Calculated properties

r2SCAN+rVV10 predicts that a Cu cluster of 2 atoms on the Si(111) surface, each top Si site bearing a single CH3 (putative global minimum, unreacted with the surface) (remark: this method missed its lab check; an atom lies within the surface; may include a change of the surface itself; the lowest form lies wholly beneath the top layer; a much lower form may have been missed; the flat form isn't level) has a binding energy per atom against isolated adatoms (positive if bound) of 0.03 eV, an energy to detach one atom as an isolated adatom of 0.05 eV, an energy per atom relative to the bulk metal of 1.85 eV and a binding energy per atom against free atoms (positive if bound) of 2.29 eV.